Simulation summary

We ran DFT-PBE on Mn substituting for Si (site 4 of 6) in Si6Ge5Sn in P3m1 (1 in 18) (remark: doubtful: it includes the strain energy of another functional's geometry) and found that its substitution energy is 1.38 eV.
When Al substituting for Sn (next to 4 Sn) in Sn2SiGe3 in P3m1 (site fraction 1/12) is calculated with DFT-PBE, the substitution energy is -0.31 eV.
When Sn substituting for Ga in IGZO (InGaZnO4) in R3m (site fraction 1/4) is calculated with DFT-PBE, the substitution energy is 1.76 eV.
When Mo substituting for Ta in TiTaAl2 in Pmmm (1 in 8) is calculated with DFT-PBEsol, the substitution energy is 0.14 eV.
When Bi substituting for As in ilmenite-type lithium metaarsenate in R-3 (site fraction 1/8) is calculated with MACE-MPA-0 (machine-learned potential), the substitution energy is 2.22 eV.
We ran DFT-PBEsol on N substituting for O (site 1 of 2) in yttrium scandate (YScO3) in R32 (site fraction 1/18) and found that its substitution energy is 5.50 eV.
We ran r2SCAN+rVV10+SOC on P substituting for S in Pb3S2Se in I4/mmm (site fraction 1/10) (remark: doubtful: it includes the strain energy of another functional's geometry) and found that its substitution energy is 1.95 eV.
When Bi substituting for Se in 1T-HfSe2 in P-3m1 (1 in 18) is calculated with PBE+D3(BJ), the substitution energy is 2.68 eV.
When In substituting for Mo (next to 6 Te) in MoSeTe in P-6m2 (1 in 8) is calculated with DFT (LDA) (remark: doubtful: it includes the strain energy of another functional's geometry), the substitution energy is 2.27 eV.
We ran DFT (LDA) on Se substituting for P (next to 6 Os and 3 Zr) in ZrOsP in P31m (site fraction 1/9) (remark: doubtful: it includes the strain energy of another functional's geometry) and found that its substitution energy is 2.17 eV.
We ran LAK on Ge substituting for Al in Nb2AlC MAX phase (site fraction 1/8) (remark: doubtful: it includes the strain energy of another functional's geometry) and found that its substitution energy is 0.45 eV.
We ran DFT-PBEsol on Pt substituting for Ni (7-fold site) in CaNi4PbSi2 in P-6m2 (site fraction 1/16) and found that its substitution energy is -0.42 eV.